First-principles data

GAM predicts that Sc2InAl3N6 in P-3m1 has an energy of formation of -0.39 eV/atom.
DFT-LDA gives B2 In1 N4 Sc1 in I4̄2m, No. 121 (remark: doubtful: it includes the strain energy of another functional's geometry) an energy of formation of -0.74 eV/atom.
r2SCAN meta-GGA predicts that MgCdSi2Sb2P2 in C2 has an energy of formation of -0.18 eV/atom.
TM gives Al1 B4 Sb5 in R3m, No. 160 an energy of formation of 0.39 eV/atom.
r2SCAN meta-GGA predicts that MoSi3C4 in P3m1 has an energy of formation of -0.06 eV/atom.
HSE06 hybrid DFT predicts that the Au-Ag-Al compound Au₅AgAl in P4/mmm, No. 123 (remark: doubtful: it includes the strain energy of another functional's geometry) has an energy of formation of -0.14 eV/atom.
r2SCAN+SOC gives the Hf-Zr-Cu-Au compound Hf₂Zr₈CuAu in I4/mmm, No. 139 an energy of formation of -0.11 eV/atom.
r2SCAN meta-GGA gives Pb4SSe2Te in C2/m an energy of formation of -0.62 eV/atom.
r2SCAN meta-GGA predicts that CoV in Pm-3m has an energy of formation of -0.17 eV/atom.
r2SCAN meta-GGA gives Sc3Au2Sn3 in P-62m an energy of formation of -0.71 eV/atom.
BEEF-vdW gives In2 Ni1 Pd1 Zn2 Zr2 in P4̄m2, No. 115 an energy of formation of -0.35 eV/atom.
SCAN gives the V-Pd-Zn compound VPd₂Zn in P4/mmm, No. 123 (remark: doubtful: it includes the strain energy of another functional's geometry) an energy of formation of -0.40 eV/atom.
DFT-LDA predicts that Ge1 In2 S1 Te2 in P3m1, No. 156 has an energy of formation of -0.27 eV/atom.
PET-MAD-S 1.6 (machine-learned potential) predicts that C1 Hf1 Nb1 Si1 in Pmn2₁, No. 31 has an energy of formation of -0.56 eV/atom.
r2SCAN meta-GGA predicts that MoCu in Amm2 has an energy of formation of 0.30 eV/atom.
DFT (PBEsol) predicts that the molybdenum tantalum silicide Mo₂TaSi₃ in Amm2, No. 38 has an energy of formation of -0.24 eV/atom.
BEEF-vdW gives the barium aluminum silicide Ba₂AlSi₃ in Imm2, No. 44 an energy of formation of -0.30 eV/atom.
MACE-MPA-0+D3(BJ) (machine-learned potential) gives O4 Si1 Ti1 in Pmc2₁, No. 26 an energy of formation of -2.94 eV/atom.
HSE06 hybrid DFT gives the beryllium mercury magnesium telluride BeHgMgTe₃ in Imm2, No. 44 an energy of formation of -0.54 eV/atom.
WC gives the Hf-Zr-Rh compound HfZrRh₄ in F4̄3m, No. 216 an energy of formation of -0.61 eV/atom.
r2SCAN+SOC predicts that Au2 Bi1 Ge2 Sb1 in Pm, No. 6 has an energy of formation of 0.11 eV/atom.
HSE06 hybrid DFT gives LiZrIrGe in F-43m (remark: doubtful: it includes the strain energy of another functional's geometry) an energy of formation of -0.93 eV/atom.
r2SCAN meta-GGA gives Au2 Hg1 S3 Sn1 Te1 in Cm, No. 8 an energy of formation of -0.16 eV/atom.
MACE-MPA-0+D3(BJ) (machine-learned potential) predicts that C1 Cu1 N1 O1 in Cmcm, No. 63 has an energy of formation of 0.28 eV/atom.
r2SCAN+rVV10 gives B2 C2 Ca1 in Pnnm, No. 58 (remark: doubtful: it includes the strain energy of another functional's geometry) an energy of formation of -0.33 eV/atom.
PBEsol+D3 predicts that Li2ZnSnSe2Te2 in C2 has an energy of formation of -0.61 eV/atom.
r2SCAN meta-GGA predicts that the scandium cobalt nickel boride ScCoNi₂B₂ in Cccm, No. 66 has an energy of formation of -0.52 eV/atom.
DFT-LDA gives As4 Ge3 in I4̄3d, No. 220 (remark: doubtful: it includes the strain energy of another functional's geometry) an energy of formation of 0.20 eV/atom.
MACE-MPA-0 (machine-learned potential) gives W2IrRh in I4/mmm an energy of formation of -0.23 eV/atom.
HSE06 hybrid DFT predicts that La2N in P4/mmm (remark: doubtful: it includes the strain energy of another functional's geometry) has an energy of formation of -0.84 eV/atom.
MS2 gives AuIn5S4Se4 in P-42m (remark: doubtful: it includes the strain energy of another functional's geometry) an energy of formation of -0.49 eV/atom.
r2SCAN+rVV10 predicts that the scandium tantalum vanadium oxide Sc₆TaVO₂ in Fm3̄m, No. 225 has an energy of formation of -1.21 eV/atom.